Simulation summary

crystal; system; functional; remark; result
a-HfF4; ligand transfer F* + SiCl3(CH3) → Cl* + SiFCl2(CH3), which hands Cl to a top Hf atom (originally bonded to 6 F), 1.39 nm² slab cell; transition-state theory on HSE06-D3(BJ)//r²SCAN+rVV10; "r2SCAN+rVV10 missed its lab check on barriers; one site of one small amorphous model"; "base-10 logarithm of the forward rate per unoccupied site in s⁻¹, from the gas at 1 Torr, 150 °C -1.0; base-10 logarithm of the forward rate per unoccupied site in s⁻¹, from the gas at 1 Torr, 250 °C -0.9; base-10 logarithm of the forward rate per unoccupied site in s⁻¹, from the gas at 1 Torr, 350 °C -0.8; log10 of the rate coefficient in s⁻¹ for crossing the activation barrier from the adsorbed state, 150 °C 4.7; log10 of the rate coefficient in s⁻¹ for crossing the activation barrier from the adsorbed state, 250 °C 6.1; log10 of the rate coefficient in s⁻¹ for crossing the activation barrier from the adsorbed state, 350 °C 7.0"
clean GaSb(110); "reaction PH3(g) → PH2* + H* (dissociative adsorption; PH2 goes to the Ga atom and H to the Sb atom) at two bonded surface atoms (bare Ga and bare Sb), 1.58 nm² cell"; transition-state theory on r²SCAN+rVV10; this method missed its lab check on barriers; "log10 of the rate in s⁻¹ per unoccupied site for gas-phase reactant at 1 Torr crossing the barrier at 400 °C -1.9; log10 of the rate in s⁻¹ per unoccupied site for gas-phase reactant at 1 Torr crossing the barrier at 550 °C -1.0; log10 of the rate in s⁻¹ per unoccupied site for gas-phase reactant at 1 Torr crossing the barrier at 700 °C -0.3; lg(k/s⁻¹), adsorbed state → TS, at 400 °C 2.7; lg(k/s⁻¹), adsorbed state → TS, at 550 °C 4.6; lg(k/s⁻¹), adsorbed state → TS, at 700 °C 5.9"
fluorinated α-Al2O3(0001), with 15.3 F per nm²; ligand transfer F* + AlH(CH3)2 → H* + AlF(CH3)2, which hands H to a top Al atom (originally bonded to 3 O and 3 F), 1.37 nm² cell; transition-state theory on ωB97M-V//r²SCAN+rVV10; "r2SCAN+rVV10 missed its lab check on barriers; a lower path may exist"; "base-10 logarithm of the forward rate per unoccupied site in s⁻¹, from the gas at 1 Torr, 150 °C -15.6; base-10 logarithm of the forward rate per unoccupied site in s⁻¹, from the gas at 1 Torr, 250 °C -12.5; base-10 logarithm of the forward rate per unoccupied site in s⁻¹, from the gas at 1 Torr, 350 °C -10.3; log10 of the rate coefficient in s⁻¹ for crossing the activation barrier from the adsorbed state, 150 °C -8.0; log10 of the rate coefficient in s⁻¹ for crossing the activation barrier from the adsorbed state, 250 °C -4.1; log10 of the rate coefficient in s⁻¹ for crossing the activation barrier from the adsorbed state, 350 °C -1.5"
pristine InAs(110); etch step HF(g) → F (on 1 In) + H (on 1 As) (HF splitting its H-F bond, starting over In and As), A_cell = 1.57 nm²; transition-state theory on rev-vdW-DF2//r²SCAN+rVV10; not checked against measurements; "log10 of the forward rate per vacant site (s⁻¹) from the gas at a reactant partial pressure of 1 Torr and 250 °C 4.7; log10 of the forward rate per vacant site (s⁻¹) from the gas at a reactant partial pressure of 1 Torr and 600 °C 4.1; log₁₀[k(25 °C)/s⁻¹] for reaction from the adsorbed complex 7.9; log₁₀[k(250 °C)/s⁻¹] for reaction from the adsorbed complex 9.8; log₁₀[k(600 °C)/s⁻¹] for reaction from the adsorbed complex 10.9"
H-terminated Si(001)-(2×1) with nonrebonded SB steps; "reaction SnH4(g) + H* → SnH3* + H2(g) (exchange with a surface group; the molecule's Sn atom gives one of its own H atoms to the leaving group, and takes the surface's) at a surface Si atom at a step's edge, in-plane supercell area 4.73 nm²"; transition-state theory on rev-vdW-DF2//r²SCAN+rVV10; not checked against measurements; "log10 of the rate in s⁻¹ per unoccupied site for gas-phase reactant at 1 Torr crossing the barrier at 400 °C -7.9; log10 of the rate in s⁻¹ per unoccupied site for gas-phase reactant at 1 Torr crossing the barrier at 600 °C -5.0; log10 of the rate in s⁻¹ per unoccupied site for gas-phase reactant at 1 Torr crossing the barrier at 800 °C -3.1; log10 of the rate in s⁻¹ per unoccupied site for gas-phase reactant at 1 Torr crossing the barrier at 1000 °C -1.8; lg(k/s⁻¹), adsorbed state → TS, at 400 °C 0.1"
a-SiO2 slab with a surface OH concentration of 4.1 per nm²; "reaction (O)2Sn(NMe2)2* + H2O → (O)2Sn(NMe2)(OH)* + HNMe2 (co-reactant's ligand exchange; following O-H* + Sn(NMe2)4 → O-Sn(NMe2)3* + HNMe2 and then O-H* + O-Sn(NMe2)3* → (O)2Sn(NMe2)2* + HNMe2; the grafted Sn is bonded to two O of the surface), A_cell = 1.45 nm²"; transition-state theory on r²SCAN+rVV10; "this method missed its lab check on barriers; one patch of a glass that a learned potential made; the products lie above the transition state"; "log10 of the gas-surface reaction rate per available site (s⁻¹) at a reactant partial pressure of 1 Torr and 300 °C 4.9; log10 of the gas-surface reaction rate per available site (s⁻¹) at a reactant partial pressure of 1 Torr and 400 °C 4.4; log10(k_f/s⁻¹) at 100 °C starting from the adsorbed pre-reaction complex 8.2; log10(k_f/s⁻¹) at 200 °C starting from the adsorbed pre-reaction complex 9.1; log10(k_f/s⁻¹) at 300 °C starting from the adsorbed pre-reaction complex 9.7; log10(k_f/s⁻¹) at 400 °C starting from the adsorbed pre-reaction complex 10.2"
Ge(111), with one H on each top Ge atom; etch step (*Ge)3GeCl + Cl2(g) → (*Ge)2GeCl2 + *GeCl (Cl2 breaking the Ge-Ge back bond), 1.25 nm² cell; transition-state theory on HSE06-D3(BJ)//r²SCAN+rVV10 with a ωB97M-V cluster correction; "r2SCAN+rVV10 missed its lab check on barriers; a lower path may exist"; "log10 of the forward rate per vacant site (s⁻¹) from the gas at a reactant partial pressure of 1 Torr and 25 °C -17.5; log10 of the forward rate per vacant site (s⁻¹) from the gas at a reactant partial pressure of 1 Torr and 250 °C -8.8; log10 of the forward rate per vacant site (s⁻¹) from the gas at a reactant partial pressure of 1 Torr and 600 °C -4.1; log₁₀[k(25 °C)/s⁻¹] for reaction from the adsorbed complex -10.7; log₁₀[k(250 °C)/s⁻¹] for reaction from the adsorbed complex -0.8"
2×1-reconstructed Si0.5Ge0.5(100) surface, one F per dimer atom; "etch step F2(g) → F (on a further Ge) + F (on a further Si), with the surface's Si-Ge and Ge-F parted, and Ge-F formed (the first reaction of F2 near the Si-Si back bond of (*Si)SiF3; once the site has reacted with 2 F2), near the site: one Si atom starts bonded to Si at 2.34, Si at 2.36, Si at 2.38, Ge at 2.40 Å, 1.22 nm² cell"; transition-state theory on RPBE//r²SCAN+rVV10; "r2SCAN+rVV10 missed its lab check on barriers; another bond may react more easily; one random arrangement of the alloy; the saddle may be that of another motion"; "base-10 logarithm of the forward rate per unoccupied site in s⁻¹, from the gas at 1 Torr, 25 °C -3.1; base-10 logarithm of the forward rate per unoccupied site in s⁻¹, from the gas at 1 Torr, 250 °C -0.4; base-10 logarithm of the forward rate per unoccupied site in s⁻¹, from the gas at 1 Torr, 600 °C 1.2"
NH2/NH-terminated β-Si3N4(0001) (6.0 and 6.0 nm⁻², respectively); reaction N-H* + SiH2Me2 → N-SiHMe2* + H2 (first ligand exchange), A_cell = 1.50 nm²; transition-state theory on HSE06-D3(BJ)//r²SCAN+rVV10 with a ωB97M-V cluster correction; r2SCAN+rVV10 missed its lab check on barriers; "log10 of the gas-surface reaction rate per available site (s⁻¹) at a reactant partial pressure of 1 Torr and 100 °C -14.6; log10 of the gas-surface reaction rate per available site (s⁻¹) at a reactant partial pressure of 1 Torr and 200 °C -11.4; log10 of the gas-surface reaction rate per available site (s⁻¹) at a reactant partial pressure of 1 Torr and 300 °C -9.2; log10 of the gas-surface reaction rate per available site (s⁻¹) at a reactant partial pressure of 1 Torr and 400 °C -7.7; log10(k_f/s⁻¹) at 100 °C starting from the adsorbed pre-reaction complex -7.8; log10(k_f/s⁻¹) at 200 °C starting from the adsorbed pre-reaction complex -3.6"
(0001) surface of GaN with three quarters of the topmost gallium atoms capped by NH2 and the remainder by NH3; etch step *Ga + *NH2 + HI(g) → *Ga-I + NH3(g) (HI turning NH2 into NH3), 1.05 nm² slab cell; transition-state theory on ωB97M-V//r²SCAN+rVV10; "not checked against measurements; a higher saddle may lie on the way; the polar slab has an unscreened field; the saddle covers only a later part of the step; the saddle may be that of another motion"; "base-10 logarithm of the forward rate per unoccupied site in s⁻¹, from the gas at 1 Torr, 25 °C -3.4; base-10 logarithm of the forward rate per unoccupied site in s⁻¹, from the gas at 1 Torr, 250 °C -1.5; base-10 logarithm of the forward rate per unoccupied site in s⁻¹, from the gas at 1 Torr, 600 °C -0.5; common logarithm of k in s⁻¹ from the starting state of the path, 25 °C -6.8; common logarithm of k in s⁻¹ from the starting state of the path, 250 °C 1.3; common logarithm of k in s⁻¹ from the starting state of the path, 600 °C 5.5"
(2×2) reconstruction of clean InP(111)A; "reaction H2O(g) → OH* + H* (dissociative adsorption; OH goes to the In atom and H to the P atom) at two bonded surface atoms (bare In and bare P), in-plane supercell area 1.80 nm²"; transition-state theory on r²SCAN+rVV10; this method missed its lab check on barriers; "log10 of the rate in s⁻¹ per unoccupied site for gas-phase reactant at 1 Torr crossing the barrier at 400 °C -0.8; log10 of the rate in s⁻¹ per unoccupied site for gas-phase reactant at 1 Torr crossing the barrier at 550 °C -0.1; log10 of the rate in s⁻¹ per unoccupied site for gas-phase reactant at 1 Torr crossing the barrier at 700 °C 0.4; lg(k/s⁻¹), adsorbed state → TS, at 400 °C 5.0; lg(k/s⁻¹), adsorbed state → TS, at 550 °C 6.3; lg(k/s⁻¹), adsorbed state → TS, at 700 °C 7.2"
2×1-reconstructed 3C-SiC(001) surface, otherwise fully H-terminated; reaction H(g) + CH3* → CH4(g) (abstraction by a radical) at a surface Si atom, neighbouring Si atom carrying H, lateral cell area 1.52 nm²; transition-state theory on RPBE//r²SCAN+rVV10; "r2SCAN+rVV10 missed its lab check on barriers; a higher saddle may lie on the way"; "log10 of the rate in s⁻¹ per unoccupied site for gas-phase reactant at 1 Torr crossing the barrier at 1100 °C 2.7; log10 of the rate in s⁻¹ per unoccupied site for gas-phase reactant at 1 Torr crossing the barrier at 1350 °C 3.1; log10 of the rate in s⁻¹ per unoccupied site for gas-phase reactant at 1 Torr crossing the barrier at 1600 °C 3.4"
bare bixbyite-type Y2O3(111); ligand transfer O* + SO2Cl2 → O-SO2Cl* + Cl*, which hands Cl to a top Y atom (originally bonded to 5 O), 1.94 nm² slab cell; transition-state theory on rev-vdW-DF2//r²SCAN+rVV10; "not checked against measurements; a barrierless path may exist; a higher saddle may lie on the way; the saddle covers only a later part of the step"; "base-10 logarithm of the forward rate per unoccupied site in s⁻¹, from the gas at 1 Torr, 350 °C 4.6; log10 of the rate coefficient in s⁻¹ for crossing the activation barrier from the adsorbed state, 150 °C 9.4; log10 of the rate coefficient in s⁻¹ for crossing the activation barrier from the adsorbed state, 250 °C 10.1; log10 of the rate coefficient in s⁻¹ for crossing the activation barrier from the adsorbed state, 350 °C 10.6"
TiN(111) surface with every next-layer N site occupied by NH; reaction N-H* + SiH2Cl2 → N-SiH2Cl* + HCl (first ligand exchange), in-plane supercell area 0.93 nm²; transition-state theory on rev-vdW-DF2//r²SCAN+rVV10; r2SCAN+rVV10 missed its lab check on barriers; "log10 of the rate in s⁻¹ per unoccupied site for gas-phase reactant at 1 Torr crossing the barrier at 100 °C -2.4; log10 of the rate in s⁻¹ per unoccupied site for gas-phase reactant at 1 Torr crossing the barrier at 200 °C -1.7; log10 of the rate in s⁻¹ per unoccupied site for gas-phase reactant at 1 Torr crossing the barrier at 300 °C -1.2; log10 of the rate in s⁻¹ per unoccupied site for gas-phase reactant at 1 Torr crossing the barrier at 400 °C -0.8; lg(k/s⁻¹), adsorbed state → TS, at 100 °C 4.9; lg(k/s⁻¹), adsorbed state → TS, at 200 °C 6.3"
otherwise clean AlAs(110) surface; "reaction H2(g) + CH3* → H* + CH4(g) (exchange with a surface group; the molecule's H atom bonds to the surface group's C atom, and the rest of the molecule stays on the surface) at a surface Al atom, neighbouring As atom carrying H, lateral cell area 1.36 nm²"; transition-state theory on RPBE//r²SCAN+rVV10; not checked against measurements; "log10 of the rate in s⁻¹ per unoccupied site for gas-phase reactant at 1 Torr crossing the barrier at 400 °C -6.6; log10 of the rate in s⁻¹ per unoccupied site for gas-phase reactant at 1 Torr crossing the barrier at 550 °C -4.8; log10 of the rate in s⁻¹ per unoccupied site for gas-phase reactant at 1 Torr crossing the barrier at 700 °C -3.6"
GaAs(110) clean surface; reaction H2O → OH* + H* (dissociative adsorption), in-plane supercell area 1.35 nm²; transition-state theory on HSE06-D3(BJ)//r²SCAN+rVV10; r2SCAN+rVV10 missed its lab check on barriers; "log10 of the rate in s⁻¹ per unoccupied site for gas-phase reactant at 1 Torr crossing the barrier at 200 °C -4.2; log10 of the rate in s⁻¹ per unoccupied site for gas-phase reactant at 1 Torr crossing the barrier at 300 °C -3.0; log10 of the rate in s⁻¹ per unoccupied site for gas-phase reactant at 1 Torr crossing the barrier at 400 °C -2.2; lg(k/s⁻¹), adsorbed state → TS, at 100 °C -6.8; lg(k/s⁻¹), adsorbed state → TS, at 200 °C -2.6; lg(k/s⁻¹), adsorbed state → TS, at 300 °C 0.1"